Computed values

| Compound | Case | Functional | Remark | Energetically favoured charge state with E<sub>F</sub> at the top of the GaAs valence band [e] | Stable charge state for the Fermi level at the GaAs conduction band minimum [e] |
|---|---|---|---|---|---|
| an As vacancy near the interface of pseudomorphic Al0.25Ga0.75As on GaAs(001) | 7.8 Å into the Al0.25Ga0.75As from interface 2, at a site bonded to 1 Al + 3 Ga | DFT-HSE06 | one site in one model; shallow levels aren't counted | 1 | -3 |
| an O vacancy with added F near the interface of Al2O3 on As-terminated GaAs(001) | 1.8 Å into the amorphous Al2O3 from interface 1, the upper As-terminated (001) face of GaAs against Al2O3 | DFT-HSE06 | one site in one model; shallow levels aren't counted; includes a wider rearrangement of the stack; its depth differs with its charge | 1 | -1 |
| near-interface H interstitial at HfO<sub>2</sub> on GaAs(110) | 1.7 Å into the amorphous HfO2 from interface 2, the lower (110) face of GaAs against HfO2, bonded to 1 O at charge +1, bonded to 1 Ga + 1 Hf at charge -1 | TASK | one site in one model; shallow levels aren't counted; its depth differs with its charge | 1 | -1 |